DFT results

1. zincblende BP [#216], As_B center, charge +2: PBEsol (remark: from a small supercell, whose images affect the defect strongly) As–P interatomic distance (4 closest P neighbours) 2.23 angstrom, radial force constant k_r between As and each of its 4 nearest P neighbours 12.5 eV/Å²
2. zinc-blende GaP [F-43m], As on Ga's site, charge +2: HSE06 As–P interatomic distance (4 closest P neighbours) 2.35 angstrom, radial force constant k_r between As and each of its 4 nearest P neighbours 6.5 eV/Å²